Simulation summary

compound & space group & system & functional & result \\
\hline
MgRu2Sb & Fm-3m & (110) surface & DFT-r2SCAN & WF 4.35 eV \\
Cd₂SeS & R3m & (112̄0) surface plane & DFT-r2SCAN & surface formation energy 0.39 J/m2 \\
Cu₂ZnSiTe₂Se₂ & C2 & temperature: 600, bands: hse06, doping: 19 & Boltzmann transport at a constant relaxation time (r2SCAN's bands fitted to HSE06's, with spin-orbit coupling) & thermoelectric power from the band structure alone for 10¹⁹ holes/cm³ at 600 K 376 uV/K; conductivity mass of holes (p = 10¹⁹ cm⁻³, T = 600 K) 0.62 m0; N_v*K* for 10¹⁹ holes/cm³ at T = 600 K 1.9; maximum p-type power factor at 600 K (τ = 10 fs) 28.4 μW/(cm K²); peak thermoelectric power factor (PF) for holes along the most favourable axis at 600 K with a constant relaxation time of 10 fs 33.5 μW/(cm K²); peak σS² along the most favourable axis relative to σS² along the least favourable axis at equal p-type doping (600 K) 1.3 \\
Sc₂InS & R3̄m & - & DFT-r2SCAN & modulus of elasticity in shear 46 GPa; Young's modulus 116 GPa \\